Simulation summary

Within DFT-LDA, BaIr₂Cu [R3m, #160] (-3.6% biaxial strain parallel to (0001), zero out-of-plane strain) is found to have a density of states within about 0.2 eV of the Fermi level of 0.974 states/eV per atom and a mean Fermi velocity of 2.722 10⁵ m/s.
MoCuNi₂ [I4/mmm, #139] was studied in TM, where its density of states within about 0.2 eV of the Fermi level equals 1.133 states/eV per atom and its mean Fermi velocity equals 1.915 10⁵ m/s.
Within r2SCAN meta-GGA, ordered InAs₀.₂₅Sb₀.₇₅ [R3m, #160] (using the In₄PSb₃ cell parameters) is found to have a density of states within about 0.2 eV of the Fermi level of 0.031 states/eV per atom.
FeGa2Si [P63/mmc] (-2.4% biaxial strain in the (0001) plane) was studied in HISS, where its density of states within about 0.2 eV of the Fermi level equals 0.249 states/eV per atom, its energy relative to the unstrained cell equals 23.26 meV/atom and its mean in-plane stress, positive in tension equals -12.53 GPa.